pyrite-type palladium diselenide; SevenNet-0 (machine-learned potential); aggregate compressional wave velocity VP 3.329 km/s; shear sound speed (polycrystalline) 0.866 km/s; ΘD (elastic) 107.9 K
PrB6 in Pm-3m; MACE-MPA-0 (machine-learned potential); aggregate compressional wave velocity VP 8.198 km/s; shear sound speed (polycrystalline) 4.346 km/s; ΘD (elastic) 663.4 K [measured: Debye temperature = 730 K]